Simulation summary

bare (100) face of TiN, reaction [C5H7O2]* + Zr(NMe2)4 → NMe2* + [C5H7O2]Zr(NMe2)3* (Zr(NMe2)4 = tetrakis(dimethylamido)zirconium) at a full inhibitor layer of acetylacetone (enol) (bound by Hacac → C5H7O2* + ½ H2; 3.4 per nm²), less one molecule per cell,, surface cell area 1.78 nm², p = 10 Pa by transition-state theory on r2SCAN+rVV10 (remark: not checked against measurements; from a constrained structure, not a true saddle; other bonds change too; the product can fall back, so it assumes a further step that takes 1 s; the top may be a constrained point on the way into the layer; with estimated vibrations) => log10 of the site-normalised net rate (s⁻¹) at 150 °C, parallel reactions not considered -17.7, log10 of the site-normalised net rate (s⁻¹) at 250 °C, parallel reactions not considered -15.9
bare Ru(0001) surface, reaction Ru(tmm)(CO)3 → C7H5O3Ru* + H* (by C-H scission; Ru(tmm)(CO)3 = tricarbonyl(trimethylenemethane)ruthenium) at a full inhibitor layer of diethyl sulfide (bound by Et2S → C2H5S* + C2H5*; 2.5 per nm²), surface cell area 1.57 nm², p = 10 Pa by transition-state theory on rev-vdW-DF2//r2SCAN+rVV10 (remark: not checked against measurements; from a constrained structure, not a true saddle; the inhibitors move aside, over an unknown barrier; the top may be a constrained point on the way into the layer; with estimated vibrations) => log10 of the site-normalised net rate (s⁻¹) at 150 °C, parallel reactions not considered -8.9, log10 of the site-normalised net rate (s⁻¹) at 250 °C, parallel reactions not considered -7.4, log10 of the site-normalised net rate (s⁻¹) at 350 °C, parallel reactions not considered -6.3